First-principles data

amorphous phase of In-Ga-Zn-O with 1:1:4 cation stoichiometry, Zn atom (bonded to 4 O at 1.89 to 2.19 Å), defect-free, melt-quenched sample 3 | r²SCAN with semicore states (remark: such values missed their lab check; a learned potential made the glass; the sign means little, as η is near 1) | ⁶⁷Zn NQCC (C_Q): -16.5 MHz
gaseous Se(NH2)2, name: diamidoselenium | binary-encounter-Bethe (BEB) theory on Hartree-Fock orbitals with an ωB97M-V threshold (remark: not checked against measurements) | maximum total EI cross section: 9.12 Å² | electron energy at the peak of the ionisation cross section: 70 eV
wurtzite-type Al0.67Sc0.33N with gallium substituted on 16.7% of the cation sites, (0001) film, in-plane biaxial strain -2%, a single quasi-random Al24Sc16Ga8N48 configuration | PBEsol (remark: the same calculation in r2SCAN+rVV10 missed its lab check) | electromechanical coupling factor kt²: 9.1 %
wet-etch step in which aqueous HF2⁻ breaks the Si-O bond of the SiO2 cluster model SiF3-OSi(OSiH3)3, 3 extra explicit H2O, [etchant] = 1 M, associative pathway | ωB97M-V/SMD//B3LYP-D4 (remark: this method missed its lab check; rough, as its top isn't a saddle) | Gibbs free energy barrier at 25 °C (largest rise from the reactants or any preceding minimum): 24.1 kJ/mol | log10 of the pseudo-first-order Eyring rate constant per bond in s⁻¹ at 25 °C and 1 mol/L etchant: 8.6 | per-bond log_10(k_TST/L mol⁻¹ s⁻¹) at 25 °C in the dilute limit: 8.6
[Pd(NH2OH)(H2O)3]²⁺(aq) ⇌ [Pd(NH2OH)(OH)(H2O)2]⁺(aq) + H⁺(aq), ligand, in any protonation state: hydroxylamine | r²SCAN-D4/SMD//B3LYP-D4 with no outer waters and a literature proton hydration energy (remark: the same calculation in ωB97M-V/SMD missed its lab check; the method's mean absolute error on like measurements is 4.0 log units) | ionisation constant pKa at 25 °C: -2.4
InGaZnO4 with an amorphous structure, O atom (bonded to 2 In and 1 Ga; 2.88 Å from the defect) at an O vacancy (charge 0; the missing O was bonded to 3 In; nearest metals In at 1.7 Å, In at 1.8 Å, In at 2.1 Å, Zn at 3.1 Å and In at 3.2 Å) | LAK on r²SCAN geometries (remark: such values missed their lab check; a learned potential made the glass) | ¹⁷O quadrupole coupling constant (C_Q): 5.26 MHz
dried amorphous SiO2 surface with strained, exposed Si and a free OH density of 1.4 nm⁻², O atom (bonded to C and Si, and to Si of the surface) of intact adsorbed SiMe3(OEt), adsorbed at a surface density of 0.69 × 10¹⁴ per cm² | PBEsol ΔSCF on r²SCAN+rVV10 geometries (remark: its lab check passed, but had no case like this; one small patch, and a learned potential made the glass; the surface is metastable, as it has a lower form) | oxygen 1s ionisation energy referred to the adsorbate-free surface's vacuum level after calibration against a single measured line: 539.61 eV | ΔBE(O 1s) vs. the substrate peak: 1.43 eV
Cu(111)/Si-terminated 3C-SiC(111) coincidence interface containing Cl, A = 0.72 nm² per solute, coincidence lattice of 13:9 surface meshes, azimuthal rotation 13.9°, SiC strained by -1.4% and -1.4% | PBEsol (remark: the same calculation in r2SCAN missed its lab check; an idealized interface, with no sites tried inside the SiC; the conductor would break within itself first) | Rice-Wang ΔW_sep per solute, solute retained on the cleaved Cu surface (< 0 embrittling): -2.24 eV